| Crystal | Space group | Theory | Result |
|---|---|---|---|
| PdRh2CoLa6 | R3, #146 | DFT-r2SCAN | abs(CQ) for Pd 103 MHz; highest-frequency Pd NQR line 30.8 MHz |
| Ti3GeC | Pnma, #62 | DFT-r2SCAN | formation energy per atom -0.9 eV per atom |